Calculated properties

CSi5 [No. 21], +3% biaxial strain in the (010) plane by DFT-r2SCAN → average volume per atom 16.9 Å3/atom
Sr3Pb3N2Bi2 [No. 164], at 2 GPa by PET-OMat-S (machine-learned potential) → average volume per atom 27.2 Å3/atom
Al2GaIn3PN5 [No. 8] by DFT-r2SCAN → density of states within about 0.4 eV of the Fermi energy 0.047 states/eV per atom
SnGe5Se6 [No. 10] by DFT-HSE06 → theoretical energy gap 0.00 eV
Sb4Ta2O11 [No. 2], +1.5% biaxial strain in the (001) plane by AK13 → hole eff. mass (directional harmonic avg.) 2.545 m_e
La5SeP4 [R-3m] by PET-MAD-S 1.6 (machine-learned potential) (remark: without LO-TO splitting) → highest optical phonon frequency at Γ 266 cm^-1
W2ZrC2 [No. 71] by DFT-PBEsol (remark: without LO-TO splitting) → highest optical phonon frequency at Γ 694 cm^-1
AlCo2Si2 [No. 164], +1.12% shear strain between [1-100] and [11-20] by PET-MAD-S 1.6 (machine-learned potential) → E(ε) − E(0) 0.513 meV per atom, tangential stress 1.257 GPa
C3H3BrN2O3 [No. 11] by HSE06+D3 → theoretical energy gap 4.32 eV
AlNiRh [No. 156] by DFT-PBEsol → c12 123.7 GPa, c13 102.3 GPa, c33 355.1 GPa, c44 84.77 GPa, isotropic Poisson ratio (VRH) 0.283, isotropic aggregate VP 6.107 km/s
ordered Mg0.25Zn0.75Se [No. 156] by LDA+U → electron effective mass 0.11 m_e
Pb2SrAs2 [No. 164] by DFT-HSE06 → theoretical energy gap 0.47 eV
ordered Sn1.5Si1.5C4 [No. 160], at 4.5 GPa by PET-MAD-S 1.6 (machine-learned potential) → average volume per atom 11.9 Å3/atom
InK2CsBr4 [No. 139], at 2 GPa by DFT-r2SCAN → hole eff. mass (directional harmonic avg.) 0.403 m_e
RbMgCrBr6 [P312] by PET-OMat-S (machine-learned potential) → average volume per atom 34.6 Å3/atom
SnIn2Co2Sb [No. 160] by MACE-MPA-0 (machine-learned potential) (remark: without LO-TO splitting) → highest optical phonon frequency at Γ 192 cm^-1